Computed values

FeSi-type RuSi [P213], -0.75% biaxial strain in the (001) plane by DFT (r2SCAN) → lowest optical phonon at the zone centre (negative if imaginary) 166.7 cm⁻¹
V3W [Fm-3m] by DFT (r2SCAN) → lowest optical phonon at the zone centre (negative if imaginary) 203.7 cm⁻¹
PtTe2 [P-3m1], +2% uniaxial strain along [0001] by r2SCAN+D3(BJ) → lowest optical phonon at the zone centre (negative if imaginary) 107.6 cm⁻¹
Ta2SiGe [Pmm2], +0.5% uniaxial strain along [010] by PET-OMAD-S (machine-learned potential) → lowest optical phonon at the zone centre (negative if imaginary) 123.3 cm⁻¹
Al4AsSb3 [Amm2] by PBE+D3(BJ) → lowest optical phonon at the zone centre (negative if imaginary) 49.93 cm⁻¹
Li2HgPb [P63/mmc] by DFT (PBEsol) (remark: doubtful: differences from other cells or methods may come from unequal k-meshes, smearings or other settings) → lowest optical phonon at the zone centre (negative if imaginary) -47.35 cm⁻¹
SrPbSn2O6 [I-42m] by SevenNet-l3i5 (machine-learned potential) → lowest optical phonon at the zone centre (negative if imaginary) -94.86 cm⁻¹
LaYO3 [P3m1], +1.2% uniaxial strain along [1-100] by DFT (PBE) → lowest optical phonon at the zone centre (negative if imaginary) 111.6 cm⁻¹, mean electronic relative permittivity 4.604, long-wavelength refractive index (mean over directions) 2.146
InGaP2 [P3m1], +5.4% shear strain between [1-100] and [11-20] by RPBE → lowest optical phonon at the zone centre (negative if imaginary) 62.33 cm⁻¹
wurtzite ZnO [P63mc] by PET-OMat-S (machine-learned potential) → lowest optical phonon at the zone centre (negative if imaginary) 96.80 cm⁻¹
WMoS4 [P-6m2], +2.25% biaxial strain in the (0001) plane, other dimensions held by GFN1-xTB (tight binding) (remark: doubtful: it relaxed to a cell whose proportions differ from the given one's by over 8%) → lowest optical phonon at the zone centre (negative if imaginary) 20.37 cm⁻¹
GaS, two-dimensional crystal, +3% biaxial strain in its plane by DFT (PBEsol) → lowest optical phonon at the zone centre (negative if imaginary) 73.90 cm⁻¹